Simulation summary

With TASK on r²SCAN geometries, we obtain for GaAlAs2 (P-4m2) with Si on 1.56% of the As sites (3.4×10²⁰ cm⁻³) (ordered alloy, periodic array of neutral dopants, at the undoped r2SCAN lattice, no spin-orbit coupling) (remark: not checked against measurements) a theoretical bandgap of the undoped material of 1.992 eV.

Calculations on the etch reaction FeCl2(s) + 2 pyridine(g) → FeCl2(py)2(g) (py = pyridine) of solid FeCl<sub>2</sub> in C2/m with rev-vdW-DF2//r²SCAN+rVV10 (remark: only r2SCAN+rVV10 has a lab check's verdict) yield an energy of the overall reaction per atom removed of -0.56 eV.